Simulation summary

Crystal  Space group  System  Functional  Remark  Result  experiment
Pd6Cu2B  Fm-3m  +3% biaxial strain in the (001) plane  PBEsol  doubtful: two programs disagree under PBEsol  193 nm refractive index 1.541  -
CuAg  Pmma  -  PBEsol  doubtful: two programs disagree under PBEsol  193 nm refractive index 1.066  -
Mg₂PbO₄  C2/m  -  PBEsol  -  193 nm refractive index 2.365; extinction coefficient κ (λ = 193 nm) 0.819; direction-averaged n(0) 2.167  -
Ba₂GeS₃  C2/c  -  PBEsol  doubtful  193 nm refractive index 1.808  -
Sr3GeO  Pnma  at 4 GPa  r²SCAN  -  193 nm refractive index 1.212; extinction coefficient κ (λ = 193 nm) 1.350  -
TaPt  Pm3̄m  -  PBEsol  doubtful: two programs disagree under PBEsol  193 nm refractive index 1.931; extinction coefficient κ (λ = 193 nm) 2.885  -
Li₂YSbS₄  I4̄m2  -  r²SCAN  -  193 nm refractive index 1.980; extinction coefficient κ (λ = 193 nm) 1.414  -
SrAu5Zn  I-4m2  -  r²SCAN  doubtful: two programs disagree under PBEsol  193 nm refractive index 1.250  -
CdHfF₆  P4/mmm  -2.25% (001) biaxial strain, out-of-plane dimension fixed  PBEsol  -  193 nm refractive index 1.602; extinction coefficient κ (λ = 193 nm) 0.216  -
GeCO4  I-4  -  HSE06  doubtful: two programs disagree under PBEsol  193 nm refractive index 1.815; extinction coefficient κ (λ = 193 nm) 0.000  -
Ca2YSbO6  Fm-3m  -  PBEsol  -  193 nm refractive index 1.997; extinction coefficient κ (λ = 193 nm) 1.664; direction-averaged n(0) 2.007; optical birefringence (extraordinary minus ordinary) 0.000  -
K₂BaPtO₄  I4̄m2  -  PBEsol  -  193 nm refractive index 2.347; extinction coefficient κ (λ = 193 nm) 1.025  -
zvyagintsevite (Pd₃Pb)  -  -  PBEsol  doubtful: two programs disagree under PBEsol  193 nm refractive index 1.279  -
K₂TiBr₆  I4/m  -  PBEsol  -  193 nm refractive index 1.825; extinction coefficient κ (λ = 193 nm) 0.369; direction-averaged n(0) 2.110  -
NiPt₃Si₈  Pm3̄m  +2.4% (110) biaxial strain, out-of-plane dimension fixed  PBEsol  doubtful: two programs disagree under PBEsol  193 nm refractive index 2.038  -
GeHfO₃  P4mm  -  r²SCAN  doubtful: two programs disagree under PBEsol  193 nm refractive index 2.339  -
SnC₆Si  Amm2  uniaxial strain ε = +2% along [010]  rSCAN  -  193 nm refractive index 1.006; extinction coefficient κ (λ = 193 nm) 0.929  -
GaVO4  I41/amd  -  PBEsol  -  193 nm refractive index 1.703; extinction coefficient κ (λ = 193 nm) 0.980; direction-averaged n(0) 2.170; optical birefringence (extraordinary minus ordinary) 0.000  -
Ta₅AgIn₄  P4/mmm  16 GPa  r²SCAN  -  193 nm refractive index 2.135  -
CaZrO₃  P4/mbm  -  PBEsol  -  193 nm refractive index 2.433; extinction coefficient κ (λ = 193 nm) 1.599; direction-averaged n(0) 2.171; optical birefringence (extraordinary minus ordinary) 0.023  CaZrO3 (orthorhombic perovskite, Pnma): refractive index = 2.05 (at 589 nm, least principal value)
Pd5AgP  P4/mmm  -  r²SCAN  doubtful: two programs disagree under PBEsol  193 nm refractive index 1.384  -
HfSe₃  P2₁/m  -3% (001) biaxial strain, out-of-plane dimension fixed  r²SCAN+D3(BJ)  -  193 nm refractive index 2.079; extinction coefficient κ (λ = 193 nm) 2.274  -
MgHg₅SeTe₅  P3m1  uniaxial strain ε = -1.5% along [11̄00]  PBEsol  -  193 nm refractive index 1.313; extinction coefficient κ (λ = 193 nm) 2.115  -
CsBaP  F4̄3m  -  HSE06  doubtful: two programs disagree under PBEsol  193 nm refractive index 1.723; extinction coefficient κ (λ = 193 nm) 1.635  -
Au2Ag2Ga  P4/mbm  -  r²SCAN  doubtful: two programs disagree under PBEsol  193 nm refractive index 1.148  -
Au₃Al  Immm  -  PBEsol  doubtful: two programs disagree under PBEsol  193 nm refractive index 1.383  -
WAu5  P-62m  -  r²SCAN  doubtful: two programs disagree under PBEsol  193 nm refractive index 1.381  -
BeMg₃TeS₃  Amm2  -  PBEsol  -  193 nm refractive index 2.366; extinction coefficient κ (λ = 193 nm) 2.079; direction-averaged n(0) 2.223  -
Cu3Au-type Pt₃Sn  -  -  r²SCAN  doubtful: two programs disagree under PBEsol  193 nm refractive index 2.012  -
ZrPd5Ag2  I4/mmm  -  PBEsol  doubtful: two programs disagree under PBEsol  193 nm refractive index 1.017  -
SbGaO3  Cm  -  PBEsol  -  193 nm refractive index 2.019; extinction coefficient κ (λ = 193 nm) 1.388; direction-averaged n(0) 2.265  -
PdIn₂F₅  P4/mmm  -  PBEsol  -  193 nm refractive index 1.325; extinction coefficient κ (λ = 193 nm) 1.535  -